Formula	Symmetry	System	Theory	Calculated band gap [eV]
Al3AsInN3	Cm, No. 8	lattice parameters set to InAl3N3P values	MS-PBEl	0.00
CaCl2HgO2Pb	Cm, No. 8	-	PBEsol	2.73